{"compound": "Sn(NH3)(H2O)4²⁺ (aq)", "system": "roughly square pyramidal, singlet", "method": "B3LYP-D4/C-PCM with 12 explicit outer waters", "average Sn–NH3 bond length [angstrom]": 2.307, "average tin–water bond length [angstrom]": 2.528, "number of solute–H···OH₂ hydrogen bonds to the outer waters": 6, "number of hydrogen bonds accepted from outer-sphere water molecules": 2}